{"compound": "MgHf3Ni8", "space_group": "R3m, rhombohedral", "method": "r2SCAN meta-GGA", "electrons per atom (filled shells, Hf 5d)": 3.2, "band centre from the Fermi level (filled shells, Hf 5d) [eV]": -2.85, "electrons per atom (filled shells, Ni 3d)": 8.8, "band centre from the Fermi level (filled shells, Ni 3d) [eV]": -2.22}
{"compound": "Ag5ZnGa2", "space_group": "Pbam, orthorhombic", "method": "r2SCAN meta-GGA", "electrons per atom (filled shells, Ga 4p)": 2.7, "band centre from the Fermi level (filled shells, Ga 4p) [eV]": -3.43}
{"compound": "RbCoOSe", "space_group": "P21, monoclinic", "method": "r²SCAN+rVV10", "electrons per atom (filled shells, Se 4p)": 4.7, "band centre from the valence band top (filled shells, Se 4p) [eV]": -2.46}
{"compound": "Sc3RhAg2", "space_group": "Cmmm", "method": "r2SCAN meta-GGA", "electrons per atom (filled shells, Sc 3d)": 1.8, "band centre from the Fermi level (filled shells, Sc 3d) [eV]": -2.03, "electrons per atom (filled shells, Rh 4d)": 8.4, "band centre from the Fermi level (filled shells, Rh 4d) [eV]": -2.78, "electrons per atom (filled shells, Ag 4d)": 9.7, "band centre from the Fermi level (filled shells, Ag 4d) [eV]": -5.45}
{"compound": "Pt3Bi2Sb", "space_group": "Cmcm", "method": "r2SCAN meta-GGA", "electrons per atom (filled shells, Pt 5d)": 9.1, "band centre from the Fermi level (filled shells, Pt 5d) [eV]": -3.51, "electrons per atom (filled shells, Bi 6s)": 1.9, "band centre from the Fermi level (filled shells, Bi 6s) [eV]": -11.09, "electrons per atom (filled shells, Bi 6p)": 3.0, "band centre from the Fermi level (filled shells, Bi 6p) [eV]": -3.76}
{"compound": "Zr2MoGa", "space_group": "P4/mmm, tetragonal", "method": "r2SCAN meta-GGA", "electrons per atom (filled shells, Ga 4p)": 2.3, "band centre from the Fermi level (filled shells, Ga 4p) [eV]": -2.23}
{"compound": "La2Ru3PtGe4", "space_group": "P-4m2, tetragonal", "method": "r2SCAN meta-GGA", "electrons per atom (filled shells, La 5d)": 2.1, "band centre from the Fermi level (filled shells, La 5d) [eV]": -2.77, "electrons per atom (filled shells, La 4f)": 0.2, "band centre from the Fermi level (filled shells, La 4f) [eV]": -1.98, "electrons per atom (filled shells, Ru 4d)": 7.4, "band centre from the Fermi level (filled shells, Ru 4d) [eV]": -2.35}
{"compound": "HoPtGa", "space_group": "Pnma, orthorhombic", "method": "r2SCAN meta-GGA", "electrons per atom (filled shells, Ho 5d)": 2.1, "band centre from the Fermi level (filled shells, Ho 5d) [eV]": -2.93, "electrons per atom (filled shells, Pt 5d)": 8.9, "band centre from the Fermi level (filled shells, Pt 5d) [eV]": -3.73, "electrons per atom (filled shells, Ga 4s)": 1.2, "band centre from the Fermi level (filled shells, Ga 4s) [eV]": -6.88}
{"compound": "Y6Ni2Rh", "space_group": "Immm", "method": "r2SCAN meta-GGA", "electrons per atom (filled shells, Y 4d)": 2.1, "band centre from the Fermi level (filled shells, Y 4d) [eV]": -1.56, "electrons per atom (filled shells, Ni 3d)": 8.9, "band centre from the Fermi level (filled shells, Ni 3d) [eV]": -1.99, "electrons per atom (filled shells, Rh 4d)": 8.4, "band centre from the Fermi level (filled shells, Rh 4d) [eV]": -2.33}
{"compound": "YAu2Ga4", "space_group": "Pnma, orthorhombic", "method": "r2SCAN meta-GGA", "electrons per atom (filled shells, Y 4d)": 2.2, "band centre from the Fermi level (filled shells, Y 4d) [eV]": -3.00, "electrons per atom (filled shells, Au 5d)": 9.5, "band centre from the Fermi level (filled shells, Au 5d) [eV]": -5.79, "electrons per atom (filled shells, Ga 4s)": 1.2, "band centre from the Fermi level (filled shells, Ga 4s) [eV]": -6.72}
{"compound": "Tl3Cr2NpSe6", "space_group": "C2/m, monoclinic", "method": "r²SCAN+rVV10", "electrons per atom (filled shells, Np 5f)": 4.2, "band centre from the Fermi level (filled shells, Np 5f) [eV]": -0.80, "electrons per atom (filled shells, Se 4p)": 4.5, "band centre from the Fermi level (filled shells, Se 4p) [eV]": -3.16}
{"compound": "Ba3CrSn2O9", "space_group": "C2/m, monoclinic", "method": "r²SCAN+U", "electrons per atom (filled shells, Ba 5p)": 5.9, "band centre from the valence band top (filled shells, Ba 5p) [eV]": -10.40, "electrons per atom (filled shells, Cr 3d)": 4.0, "band centre from the valence band top (filled shells, Cr 3d) [eV]": -2.91, "electrons per atom (filled shells, Sn 5s)": 0.6, "band centre from the valence band top (filled shells, Sn 5s) [eV]": -7.02}
{"compound": "C34H20", "space_group": "C2, monoclinic", "method": "r²SCAN+rVV10", "electrons per atom (filled shells, C 2p)": 3.1, "band centre from the valence band top (filled shells, C 2p) [eV]": -5.42, "electrons per atom (filled shells, H 1s)": 0.7, "band centre from the valence band top (filled shells, H 1s) [eV]": -6.64}
{"compound": "Zr5S8", "space_group": "R-3m", "method": "r2SCAN meta-GGA", "electrons per atom (filled shells, Zr 4d)": 2.8, "electrons per atom (filled shells, S 3p)": 4.6, "band centre from the Fermi level (filled shells, S 3p) [eV]": -4.31}
{"compound": "ZrCr3Ge2", "space_group": "P63/mmc", "method": "r2SCAN meta-GGA", "electrons per atom (filled shells, Ge 4p)": 3.1, "band centre from the Fermi level (filled shells, Ge 4p) [eV]": -3.84}
{"compound": "Rh5Zn6", "space_group": "Immm, orthorhombic", "method": "r2SCAN meta-GGA", "electrons per atom (filled shells, Rh 4d)": 8.8, "band centre from the Fermi level (filled shells, Rh 4d) [eV]": -1.96, "electrons per atom (filled shells, Zn 3d)": 10, "band centre from the Fermi level (filled shells, Zn 3d) [eV]": -6.79}
{"compound": "HfZr3N4", "space_group": "R-3m, rhombohedral", "method": "r2SCAN meta-GGA", "electrons per atom (filled shells, Hf 5d)": 2.3, "band centre from the Fermi level (filled shells, Hf 5d) [eV]": -4.85, "electrons per atom (filled shells, Zr 4d)": 2.5, "band centre from the Fermi level (filled shells, Zr 4d) [eV]": -4.25, "electrons per atom (filled shells, N 2p)": 4.1, "band centre from the Fermi level (filled shells, N 2p) [eV]": -5.48}
{"compound": "Ba3Zn2Bi2Sb2", "space_group": "C2/m, monoclinic", "method": "r²SCAN+rVV10", "electrons per atom (filled shells, Bi 6p)": 4.6, "band centre from the Fermi level (filled shells, Bi 6p) [eV]": -1.83, "electrons per atom (filled shells, Sb 5s)": 1.8, "band centre from the Fermi level (filled shells, Sb 5s) [eV]": -9.12, "electrons per atom (filled shells, Sb 5p)": 4.4, "band centre from the Fermi level (filled shells, Sb 5p) [eV]": -2.23}
{"compound": "CsPdF3", "space_group": "Pm-3m", "method": "r2SCAN meta-GGA", "electrons per atom (filled shells, Cs 5p)": 5.9, "band centre from the valence band top (filled shells, Cs 5p) [eV]": -5.87, "electrons per atom (filled shells, Pd 4d)": 8.3, "band centre from the valence band top (filled shells, Pd 4d) [eV]": -1.43, "electrons per atom (filled shells, F 2p)": 5.7, "band centre from the valence band top (filled shells, F 2p) [eV]": -3.27}
{"compound": "Rh3Pd2Ga3", "space_group": "Immm", "method": "r2SCAN meta-GGA", "electrons per atom (filled shells, Ga 4p)": 2.0, "band centre from the Fermi level (filled shells, Ga 4p) [eV]": -4.26}
{"compound": "MgHfPdIn", "space_group": "F-43m, cubic", "method": "r2SCAN meta-GGA", "electrons per atom (filled shells, In 5p)": 2.9, "band centre from the Fermi level (filled shells, In 5p) [eV]": -3.10}
{"compound": "Y2NiAl6Si4", "space_group": "R-3m", "method": "r2SCAN meta-GGA", "electrons per atom (filled shells, Si 3p)": 3.2, "band centre from the Fermi level (filled shells, Si 3p) [eV]": -3.32}
{"compound": "RbAcTe4", "space_group": "P4/nbm, tetragonal", "method": "r²SCAN+rVV10", "electrons per atom (filled shells, Rb 4p)": 6.0, "band centre from the valence band top (filled shells, Rb 4p) [eV]": -11.47, "electrons per atom (filled shells, Ac 6d)": 2.0, "electrons per atom (filled shells, Ac 5f)": 0.4, "band centre from the valence band top (filled shells, Ac 5f) [eV]": -3.04, "electrons per atom (filled shells, Te 5s)": 1.8}
{"compound": "Rb2Ca2SbP", "space_group": "P4mm", "method": "r²SCAN+rVV10", "electrons per atom (filled shells, P 3p)": 4.9, "band centre from the valence band top (filled shells, P 3p) [eV]": -0.63}
{"compound": "CrFeB", "space_group": "C2/m", "method": "r2SCAN meta-GGA", "electrons per atom (filled shells, Cr 3d)": 5.2, "band centre from the Fermi level (filled shells, Cr 3d) [eV]": -2.44, "electrons per atom (filled shells, Fe 3d)": 6.7, "band centre from the Fermi level (filled shells, Fe 3d) [eV]": -2.99, "electrons per atom (filled shells, B 2p)": 2.7, "band centre from the Fermi level (filled shells, B 2p) [eV]": -4.72}
{"compound": "TlNb(AsO4)2", "space_group": "P-3m1", "method": "r2SCAN meta-GGA", "electrons per atom (filled shells, Tl 6s)": 2.0, "band centre from the valence band top (filled shells, Tl 6s) [eV]": -2.08, "electrons per atom (filled shells, Tl 6p)": 0.4, "band centre from the valence band top (filled shells, Tl 6p) [eV]": -2.05, "electrons per atom (filled shells, Nb 4d)": 2.5, "band centre from the valence band top (filled shells, Nb 4d) [eV]": -4.63}
{"compound": "Cs2MnSnCl6", "space_group": "Fm-3m, cubic", "method": "r²SCAN+U+rVV10", "electrons per atom (filled shells, Sn 5p)": 1.4, "electrons per atom (filled shells, Cl 3p)": 5.6, "band centre from the valence band top (filled shells, Cl 3p) [eV]": -2.95}
{"compound": "NbNiB2", "space_group": "Pnma, orthorhombic", "method": "r2SCAN meta-GGA", "electrons per atom (filled shells, Nb 4d)": 4.1, "band centre from the Fermi level (filled shells, Nb 4d) [eV]": -3.63, "electrons per atom (filled shells, Ni 3d)": 8.7, "band centre from the Fermi level (filled shells, Ni 3d) [eV]": -2.72, "electrons per atom (filled shells, B 2p)": 2.6, "band centre from the Fermi level (filled shells, B 2p) [eV]": -4.91}
{"compound": "LaZrCo10", "space_group": "Pmmm, orthorhombic", "method": "r2SCAN meta-GGA", "electrons per atom (filled shells, La 5d)": 2.6, "band centre from the Fermi level (filled shells, La 5d) [eV]": -2.77, "electrons per atom (filled shells, La 4f)": 0.2, "band centre from the Fermi level (filled shells, La 4f) [eV]": -1.81, "electrons per atom (filled shells, Zr 4d)": 3.1, "band centre from the Fermi level (filled shells, Zr 4d) [eV]": -2.85}
{"compound": "CoNiAs4", "space_group": "P2/m", "method": "r2SCAN meta-GGA", "electrons per atom (filled shells, Co 3d)": 7.9, "band centre from the Fermi level (filled shells, Co 3d) [eV]": -2.00, "electrons per atom (filled shells, Ni 3d)": 8.7, "band centre from the Fermi level (filled shells, Ni 3d) [eV]": -2.81, "electrons per atom (filled shells, As 4s)": 1.7, "band centre from the Fermi level (filled shells, As 4s) [eV]": -11.16}
{"compound": "Sc2Au3In5", "space_group": "Cmc21, orthorhombic", "method": "r2SCAN meta-GGA", "electrons per atom (filled shells, In 5p)": 2.3, "band centre from the Fermi level (filled shells, In 5p) [eV]": -3.40}
{"compound": "clinopyroxene NaInGe2O6", "method": "r2SCAN meta-GGA", "electrons per atom (filled shells, Ge 4p)": 1.0, "band centre from the valence band top (filled shells, Ge 4p) [eV]": -3.82, "electrons per atom (filled shells, O 2p)": 5.0, "band centre from the valence band top (filled shells, O 2p) [eV]": -2.04}